First-principles data

[r²SCAN] cubic TiRuCoGe (F-43m, #216), neutral germanium on the cobalt site (Ge_Co), 32-atom host supercell: N(E) within ~0.4 eV of EF = 0.405 states/eV per atom, spin polarization ratio near the Fermi energy = 71.90 %, total magnetic moment per cell = 8.976 Bohr magnetons, maximum atom-resolved spin moment = 1.274 Bohr magnetons
[r²SCAN] tetragonal La2H5 (I41/amd, #141): N(E) within ~0.4 eV of EF = 0.174 states/eV per atom
[TM] γ-TiAl: N(E) within ~0.4 eV of EF = 0.889 states/eV per atom
[r²SCAN] Ir2ZnGa (Fm-3m), neutral Ga vacancy, 32-atom cell (remark: doubtful): N(E) within ~0.4 eV of EF = 0.405 states/eV per atom
[HSEsol] ZrTiTa2Si8 (C2): N(E) within ~0.4 eV of EF = 0.333 states/eV per atom
[SOGGA] trigonal Mo2PtC (P-3m1, #164), boron substitutional on carbon (B_C), 1 in every 9 substituted: N(E) within ~0.4 eV of EF = 0.701 states/eV per atom
[PBEsol] La7Ni16 (Fmm2): N(E) within ~0.4 eV of EF = 0.637 states/eV per atom
[HSEsol] tetragonal Ca2Rh4InSb3 (P-4m2, #115): N(E) within ~0.4 eV of EF = 0.444 states/eV per atom
[mBEEF] trigonal Zr6FeAs2 (P31m, #157), silicon substitutional on arsenic (Si_As), 1 in every 6 substituted: N(E) within ~0.4 eV of EF = 0.922 states/eV per atom
[SCAN+rVV10] trigonal Y3IrPd2Al3 (P31m, #157), neutral aluminum on the yttrium site (Al_Y), 27-atom host supercell: N(E) within ~0.4 eV of EF = 0.627 states/eV per atom
[PBEsol] YZrBi (I4/mmm), Sb substituting for Bi, 1 in 10: N(E) within ~0.4 eV of EF = 0.916 states/eV per atom
[PBEsol] monoclinic Ga2NAs (Cm, #8): N(E) within ~0.4 eV of EF = 0.099 states/eV per atom